DFT results

HSE06 hybrid DFT run on tetragonal Ir3NiSi2 (space group #115), point defect V(Ni)^0, 24-atom cell finished: electronic density of states near the Fermi level (within about 0.4 eV) = 0.465 states/eV per atom
sX-LDA run on InSbO3, point defect Ge(In) in a sheet, 1 in 6 finished: calculated largest gap near EF = 2.769 eV, calculated gap between the highest occupied and lowest unoccupied levels = 0.671 eV, total spin moment ms of the cell = 1 μB, largest single-site spin moment (m_max) = 0.308 μB
HSE06 hybrid DFT run on orthorhombic In3GaP3Sb (space group #38) finished: calculated smallest direct gap = 0.847 eV, hole effective mass mh* harmonically averaged over directions = 0.149 mₑ
GAM run on Ti2Ru3Sb2 (space group R3m), Pb substituting for Sb (11-fold site), 1 in 14 finished: calculated gap between the highest occupied and lowest unoccupied levels = 0.000 eV
HSE06 hybrid DFT run on tetragonal Ba5Mg4Ga (space group #123), (110) surface plane, 8.8 Å film finished: electronic density of states near the Fermi level (within about 0.2 eV) = 0.885 states/eV per atom
r2SCAN meta-GGA run on NiAs-type titanium(II) sulfide, point defect Pt(Ti), 1 in 18 finished: substitution energy E_sub = 3.2 eV
r²SCAN+SOC run on pyroxene-type BiGaO3, (001) surface plane, 5.0 Å film finished: ionization potential (IP) = 5.4 eV
DFT-LDA run on PbFCl-type NdSF finished: net magnetization = 1.0 Bohr magnetons per atom
DFT (PBEsol) run on monoclinic Zr5NbC6 (space group #12) finished: lowest ω_opt(Γ) (< 0 if imaginary) = 179.8 1/cm
r²SCAN+SOC run on Au6Ag2Ge (space group Cmmm), neutral Ag-on-Au antisite (next to 2 Ag, 7 Au and 2 Ge), 27-atom cell, from the pure elements (remark: doubtful: the cells may differ in a second way, such as a distortion that only some of them made, so their differences needn't come from the stated change) finished: E_form = -0.2 eV
PET-OMat-S (machine-learned potential) run on cubic Nb6RhAu (space group #200), point defect Cd(Au), 1 in 4 finished: substitution energy E_sub = 1.3 eV
DFT-LDA run on PdSnSe3, point defect Bi(Se) (next to 3 Pd) in a sheet, 1 in 12 (remark: doubtful: the average over energy may be far from the value at the Fermi level itself, and can even change the other way) finished: electronic density of states near the Fermi level (within about 0.4 eV) = 0.343 states/eV per atom
r2SCAN meta-GGA run on tetragonal HfTi2VN4 (space group #99) finished: a-axis lattice constant = 3.042 Å, unit-cell edge length c = 8.599 Å
DFT (PBEsol) run on tetragonal CuIn2 (space group #142) finished: electronic density of states near the Fermi level (within about 0.4 eV) = 0.303 states/eV per atom
PBEsol+SOC run on tetragonal CrIr (space group #123) (remark: doubtful: the cells may be in different spin or electronic states, so their differences needn't come from the stated change) finished: electronic density of states near the Fermi level (within about 0.2 eV) = 0.954 states/eV per atom
optPBE-vdW run on trigonal HfTi3Al2 (space group #164) finished: electronic density of states near the Fermi level (within about 0.4 eV) = 1.023 states/eV per atom